Calculated properties

Compound & Case & Method & Remark & Result \\
\hline
step in which adsorbed MoO$_{2}$Br$_{2}$ and adsorbed SiH$_{3}$ react to give adsorbed MoO$_{2}$Br and adsorbed SiH$_{3}$Br on Si-terminated Mo$_{3}$Si(110) & - & r²SCAN+rVV10//rev-vdW-DF2 & this method puts whole depositions too far uphill & ΔE$_{rxn}$ (species adsorbed separately) 0.15 eV \\
amorphous Si$_{3}$N$_{4}$ with surface densities of 4.3 NH$_{2}$ and 4.3 NH per nm² & reaction N-H* + HfCl4 → N-HfCl3* + HCl at a full inhibitor layer of 1,2-ethanedithiol (bound by ethanedithiol + NH2* → C2H5S2* + NH3; 3.4 per nm²), less one molecule per cell,, 1.16 nm² of surface per supercell & optB88-vdW//r²SCAN+rVV10 & not checked against measurements; its edge-sharing tetrahedra may be unusually reactive; one patch of a glass that a learned potential made; other bonds change too; the reference layer relaxed to a lower form; the slab has a lower form & reaction energy from the separated reactants to the adsorbed products 0.04 eV; reaction energy from the separated reactants to the separated products 0.20 eV \\